First-principles data

Calculations on La3Ag2Au (space group Cmmm) with r2SCAN yield an unscreened plasma energy of the conduction electrons of 4.58 eV, a minimum principal-axis bare plasma energy ħω_p,min of 4.29 eV, a lowest volume plasmon energy E_p of 11.20 eV, a plasmonic figure of merit −ε′/ε″ at 633 nm of 0.22, a solar absorptance of an opaque sample of 40 % and a luminous transmittance of a 10 nm thick film of 33 %. With r2SCAN, we obtain for FrH2PO2 (space group Pnma) an average Bader charge of Fr of 0.92 e, an average Bader charge of H of -0.60 e, an average Bader charge of P of 3.43 e and an average Bader charge of O of -1.57 e.